We ran r2SCAN+rVV10 on a surface Cu atom (bonded to 9 Cu, and to Mo of the adsorbate; 0.1 Å below the adsorbate-free surface's top heavy atom; one of 2 alike) beside the adsorbed product of the step MoO2Cl* → MoO2* + Cl* (earlier: MoO2Cl2 dissociates at its bond to Cl) on uncovered (111) face of copper (coverage 1.14 × 10¹⁴ cm⁻²) (remark: the product may have lower forms) and found that its lower end of the Cu–Cu bond-length range is 2.41 Å, its maximum bond distance r_max(Cu–Cu) is 2.66 Å and its substrate–adsorbate bond distance d(Cu–Mo) is 2.49 Å.